According to GGA-PBEsol, GaAl3P3As (space group Pm) has a polycrystalline shear wave velocity of 3.799 km/s and a Debye temperature from elastic constants of 456.2 K.

According to GGA-PBEsol, ordered K0.5Na0.5TlCl2 (space group #10) has a polycrystalline shear wave velocity of 1.463 km/s and a Debye temperature from elastic constants of 158.6 K.

According to GGA-PBEsol, MgCdZn4O6 (space group Pmm2) has a polycrystalline shear wave velocity of 2.481 km/s and a Debye temperature from elastic constants of 360.2 K.

According to GGA-PBEsol, LuMoN3 (space group Ama2) has a polycrystalline shear wave velocity of 2.941 km/s and a Debye temperature from elastic constants of 407.8 K.

At the PET-OMAD-S (machine-learned potential) level, In8Au3Ag (space group #221) shows a polycrystalline shear wave velocity of 1.197 km/s and a Debye temperature from elastic constants of 141.1 K.

At the PET-MAD-S 1.6+D3(BJ) (machine-learned potential) level, ordered Cd2As0.5P0.5At (space group #82) shows a polycrystalline shear wave velocity of 1.207 km/s and a Debye temperature from elastic constants of 126.0 K.

According to MACE-MPA-0 (machine-learned potential), PtMo3Nb3Ta (space group #47) has a polycrystalline shear wave velocity of 2.647 km/s and a Debye temperature from elastic constants of 345.1 K.

At the GGA-PBEsol level, OsTi3 (space group #71) shows a polycrystalline shear wave velocity of 3.085 km/s and a Debye temperature from elastic constants of 412.1 K.

According to SevenNet-0 (machine-learned potential), Al2In3SbTe6 (space group #12) has a polycrystalline shear wave velocity of 1.615 km/s and a Debye temperature from elastic constants of 171.0 K.

At the HSE level, ZnIr3 (space group #47) shows a polycrystalline shear wave velocity of 2.644 km/s and a Debye temperature from elastic constants of 365.8 K.

At the GGA-PBEsol level, Ba6Se3TeS2 (space group #12) shows a polycrystalline shear wave velocity of 2.137 km/s and a Debye temperature from elastic constants of 216.1 K.

At the PBEsol+D3(BJ) level, Al3PAs2 (space group #119) shows a polycrystalline shear wave velocity of 3.510 km/s and a Debye temperature from elastic constants of 418.4 K.